Calculated properties

1. Cl6 Cs1 K1 Sn1 (space group #216): r²SCAN (remark: doubtful: it includes the strain energy of another functional's geometry) enthalpy of mixing ΔH_mix from the Fm-3m end members Cs2SnCl6 and K2SnCl6 5.900 meV per atom